DFT results

ordered Ba$_{0.5}$Ca$_{0.5}$Cd$_2$ (space group No. 191) / linear response in PBEsol / λ: 0.59
Sc$_6$Al$_2$C (space group No. 225) / linear response in r2SCAN / λ: 0.33
Zr2ZnIn3 (space group Cmmm) / linear response in PBEsol / λ: 0.27
EuGe2-type CaSi$_2$ (space group No. 164) / linear response in r2SCAN / λ: 0.20
YMo$_2$Al$_4$ (space group No. 139) / linear response in r2SCAN / λ: 0.26
Ge$_2$SiAs$_3$ (space group No. 164) / linear response in PBEsol / λ: 0.79
CaNiGe$_2$ (space group No. 63) / linear response in r2SCAN / λ: 0.43
ScTi$_2$Al$_5$ (space group No. 123) / linear response in PBEsol / λ: 0.34
RhSi (space group Pnma) / linear response in r2SCAN / λ: 0.32
Rh$_4$ZnSi$_2$ (space group No. 123) / linear response in r2SCAN / λ: 0.18
Cu$_5$Ge (space group No. 155) / linear response in r2SCAN / λ: 0.32
Ti$_4$Al$_5$ (space group No. 139) / linear response in r2SCAN / λ: 0.55
ZrB (space group No. 166) / linear response in PBEsol / λ: 0.20
Ho$_3$Pt$_7$Ge$_4$ (space group No. 12) / linear response in r2SCAN / λ: 0.56
DyRuB2 (space group Pnma) / linear response in r2SCAN / λ: 1.13
LiPt7 (space group Fm-3m) / linear response in r2SCAN / λ: 0.47
half-Heusler MgPdSb (space group No. 216) / linear response in r2SCAN / λ: 0.35
TbGa$_3$ (space group No. 194) / linear response in r2SCAN / λ: 0.35
La$_2$PSe (space group No. 166) / linear response in r2SCAN / λ: 0.25
Cu$_2$Al (space group No. 63) / linear response in r2SCAN / λ: 0.27
ScNiGe (space group No. 62) / linear response in r2SCAN / λ: 0.37
Ti2VC3 (space group Immm) / linear response in PBEsol / λ: 0.48
Pr$_2$Pd$_4$P$_3$ (space group No. 119) / linear response in r2SCAN / λ: 0.21
ZrNbC$_2$ (space group No. 166) / linear response in PBEsol / λ: 0.54
Zr$_2$CS (space group No. 166), spin-orbit: if heavy / linear response in r2SCAN / λ: 0.37
V$_3$Mo$_3$Si$_2$ (space group No. 155) / linear response in PBEsol / λ: 0.34
Nb3MoSe8 (space group Pm) / linear response in PBEsol / λ: 1.25
fluorite-type CoSi$_2$, spin-orbit: if heavy / linear response in r2SCAN / λ: 0.39
ScZrTcRu (space group No. 216) / linear response in PBEsol / λ: 0.57
Sc$_5$Co$_2$ (space group No. 15) / linear response in r2SCAN / λ: 0.76
Ti5CN4 (space group R-3m) / linear response in r2SCAN / λ: 0.65
V$_3$Al$_2$C (space group No. 213) / linear response in r2SCAN / λ: 0.39